PBEsol predicts that Si: silicon with 1 N and 2 S added, and 4 Si removed, in charge state +1, structure 315e87 has a ΔE vs. initial structure of -1.15 eV.

PBEsol gives HfO2: polar orthorhombic HfO2 with 1 Sr and 2 H added, and 1 Hf and 1 O removed, in charge state +1, structure bf0c77 a ΔE vs. initial structure of -1.26 eV.